r2SCAN run on Se2 Sn7 Te5 (C2/m), +3% shear strain between [100] and [010] finished: mean distance to the closest neighbouring atom = 3.043 Å, minimum distance from Se to its nearest neighbors = 2.971 Å, longest Se bond length in the first coordination shell = 3.213 Å
HSE06 run on Ra1 S2 (C2/c), +1.6% biaxial strain in the (001) plane, other dimensions held finished: mean distance to the closest neighbouring atom = 2.502 Å, minimum distance from S to its nearest neighbors = 2.110 Å, longest S bond length in the first coordination shell = 2.110 Å
HSE06 run on rock-salt PbSe, -3.6% uniaxial strain along [111], other dimensions held finished: mean distance to the closest neighbouring atom = 3.049 Å, minimum distance from Pb to its nearest neighbors = 3.049 Å, longest Pb bond length in the first coordination shell = 3.049 Å
r2SCAN run on Ag2 Se4 Si1 Zn1 (I-42m), on the lattice of Ag2ZnSiS4 finished: mean distance to the closest neighbouring atom = 2.308 Å, Se-site bond length averaged over the 4 nearest neighbours = 2.395 Å
r2SCAN run on C1 La4 S2 Se1 (P2/m), on the lattice of Y4CSeS2 finished: mean distance to the closest neighbouring atom = 2.688 Å, La-site bond length averaged over the 6 nearest neighbours = 2.757 Å
r2SCAN+rVV10 run on CoSn2I6 (C2/m), on the lattice of CoPb2I6 finished: mean distance to the closest neighbouring atom = 2.945 Å, Sn-site bond length averaged over the 6 nearest neighbours = 3.178 Å
r2SCAN run on As1 Mo1 P1 (Cmc21), -2.25% biaxial strain in the (001) plane, other dimensions held finished: mean distance to the closest neighbouring atom = 2.326 Å, minimum distance from P to its nearest neighbors = 2.268 Å, longest P bond length in the first coordination shell = 2.464 Å
r2SCAN run on CuAl2-type Zr2Ni, +2.25% uniaxial strain along [110], other dimensions held finished: mean distance to the closest neighbouring atom = 2.723 Å, minimum distance from Zr to its nearest neighbors = 2.759 Å, longest Zr bond length in the first coordination shell = 3.495 Å
PBEsol run on Fe2 Rh1 Ta1 (I4/mmm), on the lattice of CrFe2Rh finished: mean distance to the closest neighbouring atom = 2.550 Å, Ta-site bond length averaged over the 12 nearest neighbours = 2.556 Å
r2SCAN+D3(BJ) run on Br1 N1 Ti1 (R-3m), on the lattice of ZrNBr finished: mean distance to the closest neighbouring atom = 2.194 Å, Ti-site bond length averaged over the 4 nearest neighbours = 2.070 Å
HSE06 run on La2 O6 Sr1 Ti1 (R-3), on the lattice of CaLa2TiO6 finished: mean distance to the closest neighbouring atom = 2.052 Å, Sr-site bond length averaged over the 6 nearest neighbours = 2.350 Å
HSE06 run on As1 Ba2 O6 Sb1 (Fm-3m) (remark: doubtful: two programs disagree under PBEsol) finished: mean distance to the closest neighbouring atom = 2.116 Å, avg. distance from As to its 6 NNs = 1.869 Å
r2SCAN run on magnesiocoulsonite (MgV2O4), +1.6% uniaxial strain along [001], other dimensions held (remark: not the ground state) finished: mean distance to the closest neighbouring atom = 1.987 Å, minimum distance from O to its nearest neighbors = 1.972 Å, longest O bond length in the first coordination shell = 2.034 Å
r2SCAN+D3(BJ) run on PdPtSn2S8 (P-1), +3.6% biaxial strain in the (100) plane, other dimensions held finished: mean distance to the closest neighbouring atom = 2.448 Å, minimum distance from S to its nearest neighbors = 2.408 Å, longest S bond length in the first coordination shell = 2.604 Å
r2SCAN run on Ag1 Cu1 Ga1 Ir1 (F-43m), on the lattice of IrPdCuGa finished: mean distance to the closest neighbouring atom = 2.596 Å, Ag-site bond length averaged over the 8 nearest neighbours = 2.596 Å
PBEsol run on Ag1 Al1 In1 La1 (F-43m), on the lattice of MgLaAgIn finished: mean distance to the closest neighbouring atom = 3.148 Å, Al-site bond length averaged over the 8 nearest neighbours = 3.148 Å
HSE06 run on Cs4 Sb2 Zn1 (R-3m), on the lattice of Fr4ZnSb2 finished: mean distance to the closest neighbouring atom = 3.337 Å, mean first-shell distance at the Cs site = 4.037 Å
HSE06 run on BaTa2O6 (P4/mmm), on the lattice of SrTa2O6 finished: mean distance to the closest neighbouring atom = 2.041 Å, Ba-site bond length averaged over the 12 nearest neighbours = 2.759 Å
r2SCAN run on Al2 C2 Sr1 (P-3m1), +2.4% biaxial strain in the (0001) plane, other dimensions held finished: mean distance to the closest neighbouring atom = 2.276 Å, minimum distance from Al to its nearest neighbors = 2.125 Å, longest Al bond length in the first coordination shell = 2.134 Å
PBEsol run on Co1 Nb10 Rh1 (C2/m), +3% biaxial strain in the (100) plane, other dimensions held finished: mean distance to the closest neighbouring atom = 2.802 Å, minimum distance from Co to its nearest neighbors = 2.793 Å, longest Co bond length in the first coordination shell = 2.822 Å
r2SCAN run on SrFe2O6 (P-31m), on the lattice of SrRu2O6 finished: mean distance to the closest neighbouring atom = 1.976 Å, Fe-site bond length averaged over the 6 nearest neighbours = 1.899 Å
r2SCAN run on Ba4SnP (P4/mmm), on the lattice of Sr4SnP finished: mean distance to the closest neighbouring atom = 3.248 Å, Ba-site bond length averaged over the 10 nearest neighbours = 3.613 Å
r2SCAN run on Au3 Li1 (Pm-3m), on the lattice of Au3Cu finished: mean distance to the closest neighbouring atom = 2.836 Å, Li-site bond length averaged over the 12 nearest neighbours = 2.836 Å
HSE06 run on Bi1 Cd1 K3 Mg1 O6 (C2), on the lattice of K3MgCoBiO6 finished: mean distance to the closest neighbouring atom = 2.242 Å, Cd-site bond length averaged over the 6 nearest neighbours = 2.302 Å
HSE06 run on Br2 Hg1 I2 Na2 (P1), on the lattice of Ag2HgBr2I2 finished: mean distance to the closest neighbouring atom = 2.769 Å, Na-site bond length averaged over the 4 nearest neighbours = 3.048 Å
HSE06 run on Ag2 Br3 Cs1 (Immm), on the lattice of CsAg2Cl3 finished: mean distance to the closest neighbouring atom = 2.805 Å, mean first-shell distance at the Br site = 2.744 Å
r2SCAN run on Ba1 O3 Sn2 (C2/c), +0.75% shear strain between [001] and [010] finished: mean distance to the closest neighbouring atom = 2.162 Å, minimum distance from Ba to its nearest neighbors = 2.633 Å, longest Ba bond length in the first coordination shell = 2.707 Å
PBEsol run on Fe1 Rh2 Ti3 (P4/mmm), on the lattice of Zr3FeRh2 finished: mean distance to the closest neighbouring atom = 2.743 Å, mean first-shell distance at the Ti site = 2.925 Å
r2SCAN run on Cs2TiCl4Br2 (C2/m), on the lattice of Cs2HfCl4Br2 finished: mean distance to the closest neighbouring atom = 2.696 Å, Ti-site bond length averaged over the 6 nearest neighbours = 2.416 Å
r2SCAN run on Au1 K1 O8 Se2 (P-1) finished: mean distance to the closest neighbouring atom = 1.766 Å, K-site bond length averaged over the 12 nearest neighbours = 3.155 Å
HSE06 run on Ba3 Ga2 O6 (I4/mmm), on the lattice of Sr3Ga2O6 finished: mean distance to the closest neighbouring atom = 2.063 Å, mean first-shell distance at the Ba site = 2.672 Å
HSE06 run on Sr2Mn2OTe2F2 (I4/mmm), on the lattice of Sr2Mn2OSe2F2 finished: mean distance to the closest neighbouring atom = 2.420 Å, Te-site bond length averaged over the 4 nearest neighbours = 2.886 Å